Simulation summary

Au2Co3Ta2 [R-3m] by PBEsol → bulk modulus 204 GPa
(10-10) Zn2CdSe3 surface [P31m], 18.4 Å film by HSE06 → ionization potential 6.2 eV
NiMg5O6 [C2/m], neutral H_i defect, 36-atom cell by PBEsol (remark: doubtful) → calculated widest gap near the Fermi level 0.614 eV
(0 1 0) Zn3AgRh2 surface [Cmmm], 19.0 Å film by vdW-DF3-opt1 → work function 5.0 eV
NaLi4NBr2 [R-3m], (11-20) surface, 3.8 Å film by HSE06 → calculated band gap 2.1 eV
SrLaAg2Ge2 [P-3m1], neutral Sr vacancy, 24-atom cell by r²SCAN → mean outward shift of the defect site's first shell of neighbours -0.004 Å, largest shift of a host atom 0.074 Å
Cu2AgSn3Sb3 [R3] by rVV10 → formation energy 0.1 eV/atom
MoWSe2Te2 [Pmm2], Sb_Te defect (next to 3 W), 1 in 8 by rev-vdW-DF2 (remark: doubtful: it includes the strain energy of another functional's geometry) → substitution energy 1.2 eV
Al2Cu3Y [Cmcm], La_Y defect, 1 in 4 by r2SCAN+SOC → density of states within about 0.4 eV of the Fermi level 0.391 states/eV per atom
(1 1 0) Cr3W2V surface [P4/mmm], 4.2 Å film by HSE06 → calculated band gap 0.0 eV
high-pressure clinoenstatite (magnesium metasilicate) [C2/c], Bi_Si defect, 1 in 8 by LDA (remark: doubtful: it includes the strain energy of another functional's geometry) → substitution energy 7.8 eV
CuMoZr2 [Fm-3m], W_Mo defect, 1 in 8 by r²SCAN → lattice constant a 6.597 Å, mean distance from the doped site to its 8 nearest neighbours 2.860 Å, change in volume per atom 0.052 %
lead germanate [P3] by r²SCAN → formation energy -1.6 eV/atom
(11-20) SrBaSbI surface [R3m], 4.9 Å film by PBEsol → ionization potential 3.6 eV
(11-20) Ni4Pd2Pt surface [R3m], 6.6 Å film by r²SCAN → calculated band gap 0.0 eV
Cd2ZnSe3 [Cmc21], (110) surface, 12.3 Å film by HSE06 → electron affinity 4.0 eV